DFT results

S substituting for O in rhombohedral Sr₃CaIrO₆ (R3̄c) (1 in 24) was studied in r²SCAN+D3(BJ) (remark: doubtful: it includes the strain energy of another functional's geometry), where its substitution energy E_sub equals 2.37 eV.

A neutral Zr vacancy in tetragonal Zr₄ZnGa (P4/mcc) (24-atom cell) was studied in r²SCAN, where its N(E) within ~0.4 eV of E_F equals 1.024 states/eV per atom.